Computed values

Ti in place of one Si atom 5.4 Å below the Si-terminated C49-TiSi2(021) surface, axes a < c < b by rev-vdW-DF2 (remark: the real surface would probably be partly covered by its own adatoms) => height of Ti above the clean surface's top atoms -5.71 Å, displacement of Ti from the lattice site 0.68 Å, distance from Ti to the nearest Si 2.63 Å, distance from Ti to the nearest Ti 2.65 Å, Bader charge of Ti 0.81 e, largest displacement of a host atom 0.34 Å